DFT-r2SCAN gives HfO2 (hafnium(IV) oxide) (P21/c) (baddeleyite structure, axes a < b < c, β = 100°, in tension along [010], other stresses relaxed) (remark: this method missed its lab check) a theoretical tensile strength, taken at the first true-stress peak of 28.3 GPa and an ideal strength to Young's modulus ratio of 0.103. RPBE on r2SCAN geometries predicts that Al diffusion by exchange with a vacancy in MoSi2 (moly disilicide) (I4/mmm) (on Si's site, paired with a vacancy of Si) (remark: not checked against measurements; activation energies built on it missed their lab check) has an in-plane migration barrier, (001) plane of 0.52 eV, an upper-bound activation energy for migration in three dimensions of 1.70 eV and a highest saddle-point energy for solute jumps, relative to the most stable solute–vacancy pair of 0.45 eV. r2SCAN on r2SCAN+rVV10 geometries predicts that a surface Zn atom (bonded to 3 O, and to O of the adsorbate; 1.1 Å below the adsorbate-free surface's top heavy atom) beside the adsorbed product of the step O-ZnEt* + H2O → O-Zn(OH)* + C2H6 (earlier: ZnEt2 binds at O-H and loses Et as C2H6) on OH-terminated amorphous InGaZnO4 (6.9 OH nm⁻²) (coverage 0.86 per nm²) (remark: one small patch, and a learned potential made the glass; the surface is metastable, as it has a lower form; the product may have lower forms) has a Bader charge on Zn in the ground state of 1.33 e and a Bader atomic charge q(Zn) in the core-hole final state, hole charge counted of 1.93 e. transition-state theory on optB88-vdW//r2SCAN+rVV10 gives the reaction Mo(CO)6 → Mo(CO)5* + CO at a full inhibitor layer of benzotriazole (bound by benzotriazole + NH2* → C6H4N3* + NH3; 3.4 per nm²) on a-Si3N4 slab terminated by NH2 (4.3 nm⁻²) and NH (4.3 nm⁻²) (1.16 nm² cell, gas at 10 Pa) (remark: not checked against measurements; a higher saddle may lie on the way; from a constrained structure, not a true saddle; its edge-sharing tetrahedra may be unusually reactive; one patch of a glass that a learned potential made; the constraint may raise the top; the slab has a lower form; with estimated vibrations) a log10[k(250 °C)/s⁻¹] for the adsorbed precursor state reacting of -20.5. rev-vdW-DF2 gives AlF adsorbed on CoAl(110) exposing both Al and Co atoms (remark: this method missed its lab check) an adsorption energy E_ads (negative = bound) of -2.83 eV and an energy of formation from Al(s), HF(g) and H2(g) of -2.78 eV. ωB97M(2)//PBE0-D3(BJ) predicts that the gas-phase reaction TaF5(PMe3) → TaF5 + PMe3 (remark: not checked against measurements) has a bond strength as the dissociation enthalpy at T = 298 K of 124.2 kJ mol⁻¹. non-spin-polarized r2SCAN+rVV10//rev-vdW-DF2 in VASP predicts that CH3C(O)2CHC(CH3)O(ad) → acac(ad) + O(ad) on molybdenum (111) (acac: acetylacetonate) (remark: the same calculation in rev-vdW-DF2 missed its lab check; these minima needn't be the lowest) has a forward barrier height from the neighbouring reactant-side minimum to the transition state of 0.211 eV and a reverse reaction barrier, Eb,rev, from the minimum reached by downhill relaxation from the TS to the product side of 0.189 eV. CCSD(T)//ωB97X-D3(BJ) predicts that the gas-phase ion-pair formation e⁻ + NiCl2(C2H4) → NiCl(C2H4)⁺ + Cl⁻ + e⁻ (remark: not checked against measurements) has a reaction threshold energy from thermochemistry at 0 K of 7.84 eV. ωB97X-D3(BJ) predicts that gaseous MoOBr2⁺ (doublet, cation of: dibromooxomolybdenum) has an interatomic distance d(Mo-O) of 1.618 Å, a molybdenum–bromine distance (centre to ligand) of 2.305 Å, a ∠Br–Mo–Br of 113 deg and an angle Br-Mo-O of 111 deg. B3LYP-D4/C-PCM with no outer waters predicts that [Sn(C2H8NO)(OH)(H2O)3]²⁺(aq) (roughly square pyramidal, singlet, ligand bound by 1 alcohol OH, protonated at amine N and coordinated alcohol O; ligand, in any protonation state: ethanolamine) has a harmonic frequency of the highest-energy normal mode of 3845 1/cm. DFT-r2SCAN predicts that a Cl_N center in wurtzite aluminium nitride (P63mc) (in its lowest form at each charge) (remark: not checked against measurements) has a (0/+) charge transition level above the VBM of 4.65 eV, a d(ET − EV)/dp, +1/0 level of -8 meV/GPa and a pressure coefficient of the energy separation from the (+1/0) level up to the CBM of 50 meV/GPa. r2SCAN+SOC gives RhGa3 (P42/mnm) (r2SCAN structure) an average carrier speed at the Fermi level of 3.88 ×10⁵ m/s. RPBE on r2SCAN+rVV10 geometries predicts that single Nb atom on freestanding 1H-MoSe2 monolayer with two adjacent Se column vacancies (four Se atoms missing) (remark: the same calculation in r2SCAN+rVV10 missed its lab check) has a maximum binding energy over all sites, relative to the free atom (positive = bound) of 5.86 eV, a transition-state energy relative to the isolated atom, for passage through the sheet of -4.99 eV, a ΔE at the most stable site, relative to an adatom on the defect-free sheet of -4.16 eV and an energy change from an adatom on the pristine sheet to the transition state for crossing the sheet of -3.29 eV. LAK predicts that Hf4CuSi4 (C2/m) (r2SCAN structure, axes b < c < a) has an average carrier speed at the Fermi level of 5.09 ×10⁵ m/s. DFT-r2SCAN gives an O atom (bonded to 1 In and 2 Ga; 4.00 Å from the defect) at interstitial H (charge -1; as H on metal; nearest metals In at 2.0 Å, Ga at 2.1 Å, In at 2.2 Å, Ga at 2.6 Å and Ga at 3.0 Å) in a-In–Ga–Zn–O with cation ratio In:Ga:Zn = 2:2:1 (remark: such values missed their lab check; a learned potential made the glass; usually not the lowest form at this charge) a C_Q (e²qQ/h) of ¹⁷O of -4.39 MHz and a quadrupole asymmetry parameter η of 0.80. DFT (LDA) predicts that Al-doped anatase TiO2 with 1 Al on the Ti sublattice and 1 H at interstitial sites per 8 f.u. (lowest arrangement found, stress-free, space group P1, the ideal anatase cell's axes a ≤ b) (remark: not checked against measurements) has a cell parameter a of 3.725 Å, a b lattice parameter of 3.734 Å, a unit cell parameter c of 9.438 Å, a Vf.u. of 32.82 Å^3 and a maximum deviation of the cell angles from 90° of 0.3 deg. ωB97M-V//ωB97X-D3(BJ) gives O⁻ formation from gas-phase MoOS⁻ by neutral loss of MoS (remark: not checked against measurements) a ΔE of dissociation at 0 K of 7.12 eV. r2SCAN+rVV10 gives a free-standing wurtzite (P6_3mc) ZnO(11-20) slab with 10 cation layers (with 1 × (3 O replaced by 2 N) on each face per 29 Å² cell) (remark: not checked against measurements) a surface relaxation of the metal-layer spacing d_1,2 compared with the bulk crystal (first layer outermost, mean of both surfaces) of -5.2 %, a surface relaxation of the metal-layer spacing d_2,3 compared with the bulk crystal (first layer outermost, mean of both surfaces) of -10.9 %, a surface relaxation of the metal-layer spacing d_3,4 compared with the bulk crystal (first layer outermost, mean of both surfaces) of 3.8 %, a surface relaxation of the metal-layer spacing d_4,5 compared with the bulk crystal (first layer outermost, mean of both surfaces) of -1.9 % and a surface relaxation of the metal-layer spacing d_5,6 compared with the bulk crystal (first layer outermost, mean of both surfaces) of 1.2 %. r2SCAN+rVV10 gives tetragonal (P42/nmc) HfO2 with Al on 12.5% of the cation sites and compensating vacancies on 3.12% of the O sites, with the dopants filling adjacent cation planes in turn, normal to the polar phase's c axis (stress-free, Hf28Al4O62 cell) (remark: not checked against measurements; the tetragonal cell is distorted, and is tetragonal only on average) a VRH bulk modulus of 159 GPa and a polycrystalline shear modulus in the Hill approximation of 59 GPa. LAK on r2SCAN geometries gives an O atom (bonded to 1 In, 1 Ga and 2 Zn; to 1 In, 1 Ga and 1 Zn without the defect; 3.20 Å from the defect) at an O vacancy holding two H (charge +2; as one H on metal and a hydroxyl; the missing O was bonded to 3 In and 1 Ga; nearest metals In at 2.2 Å, In at 2.2 Å, In at 2.3 Å, Ga at 2.4 Å and In at 3.1 Å) in a-In–Ga–Zn–O with cation ratio In:Ga:Zn = 4:1:1 (remark: such values missed their lab check; a learned potential made the glass) a C_Q (e²qQ/h) of ¹⁷O of -2.09 MHz. ωB97M-V/SMD//B3LYP-D4 gives the intermediate in the aqueous oxidation of the Si-Si bond of Si(SiH3)2(OH)-SiH3 (a cluster model of silicon) by HO2⁻ (6 further explicit waters, etchant at 1 mol/L, multistep oxidation; at this point: adduct) a Wiberg bond order (WBO) of the silicon–silicon bond to the leaving group of 0.93, an IAO atomic charge at the Si centre of 0.70 e and an IAO charge on the leaving Si of 0.32 e. ωB97M-V//ωB97X-D3(BJ) gives the gas-phase dissociative electron attachment e⁻ + In(vinyl)2 → In(vinyl)⁻ + C2H3 (remark: not checked against measurements) a reaction threshold energy from thermochemistry at 0 K of 1.20 eV. harmonic transition-state theory on rev-vdW-DF2 gives the reaction Ru(C6H6)(chd)* + O* → Ru(cyclo[CH2CHCHCHCHCH])(C6H6)* + OH* on Ru(0001) (chd: 1,3-cyclohexadiene) (remark: this method missed its lab check on barriers) a common logarithm of the rate constant of the forward reaction in s⁻¹ per site, at 200 °C and unit coverages of -7.7, a common logarithm of the rate constant of the forward reaction in s⁻¹ per site, at 300 °C and unit coverages of -4.1, a common logarithm of the rate constant of the forward reaction in s⁻¹ per site, at 400 °C and unit coverages of -1.5 and a log10 of the reverse rate constant in s⁻¹ at 300 °C, per site at unit coverages of -20.3. rev-vdW-DF2 gives an ordered monolayer of the phosphonic acid C6H7O3P (R-PO(OH)2 → RPO3* + H2, R = phenyl) on clean Co(0001) single-crystal surface (3.17 molecules per nm², 1 per cell) (remark: this kind of calculation missed its lab check; such tilts were far too large) a chain tilt angle from the surface normal of 11 deg.